Computed values

formula & symmetry & theory & result \\
\hline
monoclinic GaAgLiBr$_{5}$ & C2/c & r²SCAN+rVV10 & zz component of the Li electric-field-gradient tensor in its principal axis system -0.16 ×10²¹ V/m²; electric field gradient asymmetry η at the lithium nucleus 0.67; abs(C$_{Q}$) for Li 0.155 MHz; highest Li NQR frequency 0.083 MHz; zz component of the Ag electric-field-gradient tensor in its principal axis system -10.6 ×10²¹ V/m²; electric field gradient asymmetry η at the silver nucleus 0.81 \\
hexagonal ordered Mn$_{2}$Ga$_{0.5}$Al$_{0.5}$C & P-6m2 & r²SCAN & DOS at E$_{F}$ 0.36 per eV per atom \\
rhombohedral BiYSe$_{3}$ & R3m & HSE06 + spin-orbit coupling & maximum hole effective mass over all directions 0.61 mₑ; hole DOS mass m$_{dh}$ 0.72 mₑ; effective valence band density of states (300 K) 1.5e+19 per cm³ \\
Sr3Si2As4 & C2/c & r²SCAN+rVV10 & valence-band separation E$_{v1}$ − E$_{v2}$ 0.07 eV \\
triclinic Ag$_{2}$BaGeTeSe$_{3}$ & P1 & r²SCAN+rVV10 & valence-band separation E$_{v1}$ − E$_{v2}$ 1.51 eV \\
monoclinic GaZn$_{8}$Au$_{2}$ & C2/m & r²SCAN & volume-specific absorption cross-section σ$_{abs}$/V of a small sphere in H₂O (400–700 nm) 8.3 μm²/μm³; volume-specific absorption cross-section σ$_{abs}$/V of a small sphere in H₂O (700–1350 nm) 1.7 μm²/μm³ \\
La4Ni3Pt & Pmm2 & r²SCAN & real permittivity ε′ at 633 nm -2.2; imaginary part of the dielectric function at 633 nm 21 \\
cubic Mo$_{4}$AlSe$_{8}$ & F-43m & HSE & computed direct gap E$_{g}$^dir 0.90 eV \\
tetragonal Al$_{2}$Cu$_{2}$Zr & I4/mmm & r²SCAN & real permittivity ε′ at 633 nm 0.36; imaginary part of the dielectric function at 633 nm 22 \\
monoclinic MoBa$_{3}$NaO$_{6}$ & C2/c & r²SCAN+U & effective valence band density of states (300 K) 5e+20 per cm³; E(VB) − E(VB−1) in the spin channel of the valence-band maximum 0.00 eV; energy separation between the spin-up and spin-down valence-band maxima 1.58 eV \\
triclinic Pu$_{2}$Te$_{4}$O$_{11}$Cl$_{2}$ & P-1 & HSE & computed E$_{g}$ 2.87 eV \\
Au6Zn2Al & C2/m & r²SCAN & cell volume per atom 16.4 Å^3/atom \\
tetragonal Al$_{2}$Cu$_{5}$Ni & P4/mmm & r²SCAN & imaginary part of the dielectric constant due to interband transitions at 3 eV 12; imaginary part of the dielectric constant due to interband transitions at 5 eV 8.3 \\
monoclinic PbBAsS$_{4}$ & P2$_{1}$ & r²SCAN+rVV10 & computed direct gap E$_{g}$^dir 2.34 eV; computed band gap in the presence of spin-orbit coupling 1.99 eV \\
tetragonal Ir$_{5}$MnTi$_{4}$ & P4/mmm & r²SCAN & free-carrier plasma energy without interband screening 4.57 eV; lowest bare plasma energy over all polarisations 2.08 eV; position of the lowest plasmon resonance 20.89 eV; solar absorptance of an opaque sample 44 %; luminous transmittance T$_{lum}$ for a 10 nm thin film 18 %; hyperbolic bandwidth 0.00 eV \\
CsKNbSe2S & C2/m & r²SCAN+rVV10 & cell volume per atom 34.0 Å^3/atom \\